First-principles data

LiTaTeO6 (space group R3), element: Na / the filling of voids (a learned potential's choice of filling) / inserted Na per f.u. 1